formula, space group, functional, result
Na2AgF4, "P21/c, monoclinic", r2SCAN meta-GGA, average Na vibrational frequency ωav 203 cm^-1; average Ag vibrational frequency ωav 146 cm^-1; average F vibrational frequency ωav 255 cm^-1
orthorhombic Y2Mo3O12, "Pbcn, orthorhombic", r2SCAN meta-GGA, average Y vibrational frequency ωav 183 cm^-1; average Mo vibrational frequency ωav 302 cm^-1; average O vibrational frequency ωav 415 cm^-1
CaNiGa2, "Cmcm, orthorhombic", r2SCAN meta-GGA, average Ca vibrational frequency ωav 168 cm^-1; average Ni vibrational frequency ωav 172 cm^-1; average Ga vibrational frequency ωav 142 cm^-1
VO3, "C2/m, monoclinic", r2SCAN+rVV10, average phonon wavenumber 414 cm^-1; Debye temperature from the first moment of the phonon density of states 794 K; maximum phonon gap 464 cm^-1; zero-point energy 76.9 meV/atom; cV(298 K) 0.730 J/(g K)
PbFCl-type NdOCl, -, r2SCAN meta-GGA, average Nd vibrational frequency ωav 139 cm^-1; average O vibrational frequency ωav 418 cm^-1; average Cl vibrational frequency ωav 161 cm^-1
SrPd3O6, "Cmmm, orthorhombic", r2SCAN meta-GGA, average Sr vibrational frequency ωav 157 cm^-1; average Pd vibrational frequency ωav 230 cm^-1; average O vibrational frequency ωav 468 cm^-1
Ga4BiAs3, "P-43m, cubic", r2SCAN+rVV10, average phonon wavenumber 163 cm^-1; Debye temperature from the first moment of the phonon density of states 313 K; maximum phonon gap 0 cm^-1; zero-point energy 30.3 meV/atom; cV(298 K) 0.263 J/(g K)
Al2SiS, "I-42d, tetragonal", r2SCAN meta-GGA, average Al vibrational frequency ωav 275 cm^-1; average Si vibrational frequency ωav 313 cm^-1; average S vibrational frequency ωav 245 cm^-1
NaLa2RuO6, "P21/c, monoclinic", r2SCAN meta-GGA, average Na vibrational frequency ωav 258 cm^-1; average La vibrational frequency ωav 123 cm^-1; average Ru vibrational frequency ωav 262 cm^-1; average O vibrational frequency ωav 391 cm^-1
MgNi2O4, "I41/amd, tetragonal", r2SCAN+U, average Mg vibrational frequency ωav 346 cm^-1; average Ni vibrational frequency ωav 307 cm^-1; average O vibrational frequency ωav 463 cm^-1
Ag3CuF8, "R-3m, rhombohedral", r2SCAN meta-GGA, average Ag vibrational frequency ωav 129 cm^-1; average Cu vibrational frequency ωav 272 cm^-1; average F vibrational frequency ωav 263 cm^-1
Ca2AlTiSi2O9F, "P1, triclinic", r2SCAN meta-GGA, average Ca vibrational frequency ωav 210 cm^-1; average Al vibrational frequency ωav 420 cm^-1; average Ti vibrational frequency ωav 353 cm^-1; average Si vibrational frequency ωav 586 cm^-1; average O vibrational frequency ωav 497 cm^-1; average F vibrational frequency ωav 353 cm^-1
t-CPPD (Ca2P2O7·2H2O), -, r2SCAN meta-GGA, average Ca vibrational frequency ωav 213 cm^-1; average H vibrational frequency ωav 1710 cm^-1; average P vibrational frequency ωav 641 cm^-1; average O vibrational frequency ωav 482 cm^-1
CuMg14AlO16, "P4/mmm, tetragonal", r2SCAN meta-GGA, average Cu vibrational frequency ωav 122 cm^-1; average Mg vibrational frequency ωav 346 cm^-1; average Al vibrational frequency ωav 370 cm^-1; average O vibrational frequency ωav 444 cm^-1
Fe2VSn, "Fm-3m, cubic", r2SCAN meta-GGA, average Fe vibrational frequency ωav 203 cm^-1; average V vibrational frequency ωav 201 cm^-1; average Sn vibrational frequency ωav 160 cm^-1
Cu2ZnGeTeS3, "Cm, monoclinic", r2SCAN meta-GGA, average Cu vibrational frequency ωav 119 cm^-1; average Zn vibrational frequency ωav 138 cm^-1; average Ge vibrational frequency ωav 193 cm^-1; average Te vibrational frequency ωav 126 cm^-1; average S vibrational frequency ωav 264 cm^-1
SrGe2O5, C2/c, r2SCAN meta-GGA, average Sr vibrational frequency ωav 154 cm^-1; average Ge vibrational frequency ωav 284 cm^-1; average O vibrational frequency ωav 472 cm^-1
RhIn3, "P42/mnm, tetragonal", r2SCAN meta-GGA, average Rh vibrational frequency ωav 156 cm^-1; average In vibrational frequency ωav 102 cm^-1
Ba2ZrMoO6, "I4/mmm, tetragonal", r2SCAN+U, average Ba vibrational frequency ωav 102 cm^-1; average Zr vibrational frequency ωav 234 cm^-1; average Mo vibrational frequency ωav 249 cm^-1; average O vibrational frequency ωav 377 cm^-1
15R-ZnS, -, r2SCAN meta-GGA, average Zn vibrational frequency ωav 151 cm^-1; average S vibrational frequency ωav 277 cm^-1
LiPdAlF6, P-31c, r2SCAN meta-GGA, average Li vibrational frequency ωav 382 cm^-1; average Pd vibrational frequency ωav 161 cm^-1; average Al vibrational frequency ωav 457 cm^-1; average F vibrational frequency ωav 327 cm^-1
Cu2CoF6, "Cc, monoclinic", r2SCAN+U, average Cu vibrational frequency ωav 207 cm^-1; average Co vibrational frequency ωav 211 cm^-1; average F vibrational frequency ωav 295 cm^-1
WMoTe2Se2, P3m1, r2SCAN+rVV10, average W vibrational frequency ωav 154 cm^-1; average Mo vibrational frequency ωav 216 cm^-1; average Te vibrational frequency ωav 146 cm^-1; average Se vibrational frequency ωav 187 cm^-1
AgBi2O3F, "P21/m, monoclinic", r2SCAN+rVV10, average Ag vibrational frequency ωav 97 cm^-1; average Bi vibrational frequency ωav 105 cm^-1; average O vibrational frequency ωav 360 cm^-1; average F vibrational frequency ωav 200 cm^-1